Simulation summary

CdI2-type titanium ditelluride, ε_biax = -1% in the (11-20) plane by rVV10 -> electronic density of states near the Fermi level (within about 0.2 eV) 0.521 states/eV per atom, mean Fermi velocity ⟨vF⟩ 3.777 10⁵ m/s, E_strained − E_unstrained 1.459 meV per atom, average in-plane normal stress (+ tensile, − compressive) -0.744 GPa
tetragonal Ag2Al3 (I4/mmm, #139), keeping the Cu2Al3 lattice by HLE17 -> electronic density of states near the Fermi level (within about 0.2 eV) 0.361 states/eV per atom